{"compound": "ZrMnIr2", "space_group": "P4/mmm", "method": "r2SCAN meta-GGA", "spectral position of the reflectivity minimum [nm]": 670, "reflectivity at the dip wavelength [%]": 51}
{"compound": "LaCuAgIn", "space_group": "F-43m", "method": "r2SCAN meta-GGA", "spectral position of the reflectivity minimum [nm]": 420, "reflectivity at the dip wavelength [%]": 36}